With ωB97M-V//ωB97X-D3(BJ), we obtain for the gas-phase electron-impact dissociative ionization e + SbOF2 → SbF2⁺ + O + 2e (remark: not checked against measurements) a thermochemical threshold at 0 K of 11.81 eV.
Calculations on B in an interstitial site at the coherent twin boundary with (10-11) twin plane in Ru in P6_3/mmc with DFT-r2SCAN (remark: not checked against measurements) yield a segregation energy at the lowest-energy site in the fault (negative = bound) of -0.476 eV.
Calculations on Pt(C2H8N2)(H2O)2²⁺ (aq) (square planar, singlet, ligand bound by 2 amine N; ligand, in any protonation state: ethylenediamine) with ωB97M-V/SMD//B3LYP-D4 with no outer waters yield a highest occupied orbital eigenvalue εH of -9.912 eV, a LUMO energy (may be a diffuse state) of 0.468 eV, a continuum solvation energy of -875.4 kJ mol⁻¹ and a total dipole moment (COM origin) of 1.89 D.
Calculations on interstitial H in ceria (CeO2) in Fm-3m with DD-RSH-CAM (remark: the carriers may be the host's own; a charge may not be stable; not checked against measurements) yield a lowest thermodynamically stable charge state of -1 e.
Calculations on a Ga atom (bonded to 4 O; 3.47 Å from the defect) at an O vacancy holding two H (charge 0; as two H on metals; the missing O was bonded to 3 In and 1 Ga; nearest metals Ga at 1.7 Å, In at 2.1 Å, In at 2.3 Å, In at 2.6 Å and Zn at 3.4 Å) in amorphous InGaZnO4 with DFT-r2SCAN (remark: not checked against measurements; a learned potential made the glass; with the core hole its sign may differ) yield a Ga 1s XPS binding energy shift (initial-state approximation) referenced to the mean of all Ga sites in the defect-free film of 0.17 eV and a change in the atom's initial-state Ga 1s binding energy on introducing the defect of 0.12 eV.
Calculations on WCl6 adsorbed on the α-cristobalite SiO2 (101) surface (4.9 single silanols nm⁻²) (molecular adsorption, coverage 0.61 nm⁻²) with RPBE-D3//r²SCAN+rVV10 (remark: the same calculation in r2SCAN+rVV10 missed its lab check) yield an Ead (negative values indicate attraction to the surface) of -0.48 eV.
Calculations on the reaction Ni(acac)2* → Ni(CH3C(O)CC(CH3)O)(acac)* + H* on Al/Ni-terminated NiAl(110) (acac: acetylacetonate) with RPBE//rev-vdW-DF2 (remark: this method puts whole depositions too far uphill) yield a reaction energy at infinite separation of the adsorbed species of -0.24 eV.
With transition-state theory on optB88-vdW//r²SCAN+rVV10, we obtain for tetrakis(ethylmethylamido)hafnium adsorbed on a full inhibitor layer of acetic acid (bound by AcOH → C2H3O2* + ½ H2; 6.7 per nm²), less one molecule per cell, on bare (111) face of copper (1.48 nm² supercell, gas pressure 10 Pa) (remark: not checked against measurements; with estimated vibrations) a base-10 logarithm of the equilibrium fractional coverage of the intact adsorbate at 250 °C, without reactions of -8.0.
Calculations on wurtzite AlN with Lu on 8.33% of the cation sites ((0001) film at +1% biaxial strain, one quasi-random Al44Lu4N48 cell, single domain) with DFT-r2SCAN (remark: the same calculation in r2SCAN+rVV10 missed its lab check) yield a piezoelectric charge constant d33,f of a clamped film, perpendicular to the film plane of 6.12 pm/V.
With r²SCAN+rVV10//rev-vdW-DF2, we obtain for NH2 overlayer on Ni(111) (surface cell area 0.85 nm²) (remark: not checked against measurements) a mean reaction energy per adsorbate for forming the adlayer from NH3(g) and H2(g), at 1.2 nm⁻² of -0.50 eV, a mean reaction energy per adsorbate for forming the adlayer from NH3(g) and H2(g), at 2.4 nm⁻² of -0.53 eV, a mean reaction energy per adsorbate for forming the adlayer from NH3(g) and H2(g), at 3.5 nm⁻² of -0.49 eV, a mean reaction energy per adsorbate for forming the adlayer from NH3(g) and H2(g), at 4.7 nm⁻² of -0.49 eV, a mean reaction energy per adsorbate for forming the adlayer from NH3(g) and H2(g), at 7.1 nm⁻² of -0.47 eV and a mean reaction energy per adsorbate for forming the adlayer from NH3(g) and H2(g), at 8.3 nm⁻² of -0.48 eV.
Calculations on dissociative electron ionisation of isolated ZrCl3(NSi2H6) to ZrCl2(NSi2H6)⁺ + Cl + 2e⁻ (cation rearranged) with ωB97M-V//ωB97X-D3(BJ) (remark: not checked against measurements) yield a thermochemical threshold at 0 K of 11.40 eV.
With DFT-HSE06, we obtain for a nearest-neighbor V_O–F_O pair in monoclinic ZrO2 (charge 0, spin 1/2, on the O site with 4 Zr at a mean 2.21 Å and the O site with 3 Zr at a mean 2.09 Å, about C1 symmetry, nucleus: Zr with 6 O at 2.04 to 2.31 Å, 3.33 Å from the atom with the most spin) a Voronoi atomic spin population ρ of 0.053 electrons, an atomic s spin population ρs (PAW sphere) of 0.002 electrons and a Nd↑ − Nd↓ in the atom's PAW sphere of 0.031 electrons.
With ωB97X-D3(BJ), we obtain for gaseous ZrF(NMe2) (name: (dimethylamido)fluorozirconium) (remark: a ground state's spin is unsure) a Hirshfeld atomic charge of Zr of 0.46 e, a Hirshfeld atomic charge of F of -0.31 e, a Hirshfeld charge of the dimethylamido group of -0.15 e, a spin population (Hirshfeld) of the zirconium atom of 1.90, a spin population (Hirshfeld) of the fluorine atom of 0.02 and a sum of Hirshfeld atomic spin populations over the dimethylamido ligand of 0.08.
Calculations on the band of the Si-Si stretch of SiH2 bonded to C and Si (mixed with the motion of the slab's own bonds; one mode per cell) at the reacting site after the step SiH3CH3(g) → SiH2CH3* + H* (at an adatom and the nearest rest atom (bare Si and bare Si)) on clean Si(111)-2×2 with adatoms (cell area 1.5 nm²) with DFT-PBEsol (remark: not checked against measurements; the product may have lower forms) yield an out-of-plane IR intensity per cell of 0.0 km/mol.
With HSE06-D3(BJ) on r²SCAN+rVV10 geometries, we obtain for one HCl molecule on free-standing monolayer h-BN with a ten-atom hole (two fused rings) whose 8 rim atoms each carry one H (the relaxed defect's two sides differ, and one is called the upper, at the transition state for passing through) a computed E_gap(Γ) for a sheet supercell of 94 atoms of 5.60 eV.
With HSE06-D3(BJ)//r²SCAN+rVV10, we obtain for the reaction O-H* + O-WF5* → (O)2WF4* + HF (later ligand exchange; following O-H* + WF6 → O-WF5* + HF; the grafted W is bonded to one O of the surface) on (0001)-oriented α-Al2O3 with a hydroxylated surface, 15.3 bridge-bonded OH per nm² (1.37 nm² surface cell) (remark: not checked against measurements) an energy of reaction to the separated products of 0.35 eV, a reaction energy to the adsorbed products, before desorption of -0.37 eV and a desorption energy of the gas-phase product of 0.72 eV.
Calculations on a surface Mo atom (bonded to 10 Mo, and to C of the adsorbate; level with the adsorbate-free surface's top heavy atom; one of 3 alike) beside the adsorbed product of the step ZnEt* → Zn* + Et* (earlier: ZnEt2 dissociates at its bond to Et) on adsorbate-free Mo (110) facet (surface coverage 0.89 nm⁻²) with r²SCAN ΔSCF on r²SCAN+rVV10 geometries (remark: its lab check passed, but had no case like this; the product may have lower forms) yield a Mo 3d5/2 binding energy (referenced to the Fermi level, calibrated to one measured line) of 227.74 eV, a Mo 3d5/2 binding energy shift relative to the substrate peak of -0.16 eV, a Mo 3d5/2 CLS in the initial-state approximation, relative to the substrate peak of -0.01 eV and a final-state term of ΔEB(Mo 3d5/2) relative to the substrate peak of -0.15 eV.
With CCSD(T)//PBE0-D3(BJ), we obtain for the gas-phase reaction Ta(CF3)F4 → Ta(CF3)F3 + F a bond dissociation energy at 298 K (as an enthalpy) of 581.1 kJ mol⁻¹.
With rev-vdW-DF2, we obtain for substitutional Ti at a site 2.3 Å below the Pt(111) surface (remark: this method missed its lab check on pure metals) an E_f(Ti_Pt) with respect to solid Ti and Pt of -4.23 eV and an energy of the impurity at this site relative to the same kind of site 4.6 Å deep (negative means more stable here) of -0.24 eV.
With LAK, we obtain for Nb3Si in I-4 (structure optimized with r2SCAN) an average Fermi velocity of 1.75 ×10⁵ m/s.
Calculations on a Ga vacancy near the interface of Al2O3 on GaN(0001) (4.2 Å into the GaN from interface 2, the N face, (000-1), of GaN against Al2O3, at a site bonded to 4 N) with DFT-HSE06 (remark: one site in one model; the defect moves or rebonds away from this site; this method missed its lab check) yield a 14N isotropic hyperfine interaction at the main spin-bearing atom, charge state +4 of 63.1 MHz.
With PBEsol ΔSCF on r²SCAN+rVV10 geometries, we obtain for an O atom (in OH; bonded to H, and to Si of the surface; accepting an H bond from O) of reacted H2O2 (split into 2 × OH (on Si)) on NiSi(010) (clean surface, Pnma indexing, b = shortest axis) (surface coverage 0.89 nm⁻²) (remark: not checked against measurements; the thin slab distorts; the surface is metastable, as it has a lower form; other products may be lower) an O 1s CLS (ref. O bonded to H and O in gaseous H2O2, work function of the adsorbate-free surface added) of -4.16 eV.
With PBE0-D3(BJ)/SMD//B3LYP-D4, we obtain for the cleavage of the Si-N bond in Si(NH2)2F-NHSiH3 (a Si3N4 model cluster) by aqueous F⁻ (1 M etchant, 4 more waters treated explicitly, associative channel) (remark: this method missed its lab check) a Gibbs energy ΔG at 25 °C of the third intermediate (an adduct) referenced to infinitely separated reactants of 28.0 kJ mol⁻¹, a G(INT4, adduct) − G(separated reactants) at 25 °C of 43.5 kJ mol⁻¹, a ΔG of TS5 (Si–N cleavage) vs. separated reactants at 25 °C of 58.0 kJ mol⁻¹ and a free energy of the product complex with respect to the isolated reactants at 25 °C of -18.2 kJ mol⁻¹.
Calculations on a cluster of 3 Ag atoms on the clean Ti termination of TiN(111) (most stable structure located, not reacted with the substrate) with RPBE (remark: the same calculation in r2SCAN+rVV10 missed its lab check; the slab's magnetism may be an artefact) yield a ΔE per atom relative to bulk metal of -0.51 eV and an average binding energy per atom of the supported cluster, free-atom reference (positive = bound) of 2.52 eV.
Calculations on CH3C(CH3)N adsorbed on the (111) facet of NiSi2 with Si as the terminating layer with optB88-vdW//rev-vdW-DF2 (remark: the same calculation in rev-vdW-DF2 missed its lab check) yield a formation energy w.r.t. CH4(g) + NH3(g) + H2(g) of 2.13 eV.
Calculations on an extra Ca atom in organosilicate glass (SiCOH) with CH2 as a quarter of its bridges (charge +2, mean over cells) with DD-PBE0 on r²SCAN geometries (remark: not checked against measurements; the glass is a bond-switching model) yield a diffusion barrier for 10 Å of travel starting at the global-minimum site of 1.53 eV.
With r²SCAN+SOC + Boltzmann transport with a constant mean free path, we obtain for 211 MAX phase Nb2AlC (structure optimized with r2SCAN) (remark: the same calculation in r2SCAN missed its lab check; so anisotropic that a polycrystal's value can lie far from the mean) an ordinary RH at 295 K (H ∥ a, low-field limit, negative if electron-like) of -3.17 ×10⁻¹⁰ m³/C, an ordinary weak-field Hall coefficient at 295 K with the field along the c axis (negative for electron-like carriers) of -1.31 ×10⁻¹⁰ m³/C and a low-field ordinary Hall constant at 295 K, averaged over field directions (positive if hole-like) of -2.55 ×10⁻¹⁰ m³/C.
Calculations on a C vacancy near the interface of SiO2 on the (0001) and (000-1) faces of 4H-SiC (in 4H-SiC, 1.3 Å from Si-face SiO2/4H-SiC(0001) interface 1, site coordinated by 4 Si) with DFT-HSE06 (remark: one site in one model; a metastable level; includes a wider rearrangement of the stack; this method missed its lab check) yield a (0/-1) charge transition level above the VBM of 4H-SiC of 2.88 eV, an EC − E(0/-1) for 4H-SiC of 0.26 eV, a (0/-1) charge transition level above the VBM of amorphous SiO2 of 5.04 eV and an E_CBM(a-SiO2) − ε(0/-1) of 2.43 eV.
With r²SCAN+rVV10, we obtain for wurtzite-structure AlN with 16.7% of its cation sites occupied by Lu ((0001) film, biaxial strain ε = +2%, one quasi-random cation arrangement in an Al40Lu8N48 cell) an effective coordination number (ECN) of Al of 4.0, an average length of bonds to Al of 1.920 angstrom, an effective coordination number (ECN) of Lu of 4.1, an average length of bonds to Lu of 2.174 angstrom, an effective coordination number (ECN) of N of 3.8 and an average length of bonds to N of 1.939 angstrom.
Calculations on Co on N's site in MoN in Pnma with PBEsol on r²SCAN geometries (remark: not checked against measurements; the perfect host can distort, which makes this less sure) yield a dissolution energy of Co with bulk Co and N2 as reference states of 4.29 eV.
With PBEsol on r²SCAN geometries, we obtain for one impact of a neutral 15 eV He atom on bare W(100) (incident along the normal, on a line that passes 0.70 Å from W at the top and 1.64 Å from W 1.5 Å below the top, slab at 0 K, at the moment of the greatest force on the projectile) (remark: not checked against measurements; one trajectory, not a mean) a potential energy relative to the slab at rest and the projectile at infinity of 9.60 eV.
Calculations on Sn on Sb's site at the antiphase boundary on (110) in GaSb in F-43m (charge -1, relative to its site in the bulk) with r²SCAN (VASP) (remark: not checked against measurements) yield a site energy ΔE with a coordination shell of 3 Ga and 1 Sb, 1.2 Å from the central plane of the planar defect of -0.219 eV, a site energy at 3.2 Å from the fault center with 4 Ga neighbors of 0.021 eV and a site energy at 5.4 Å from the fault center with 4 Ga neighbors of -0.010 eV.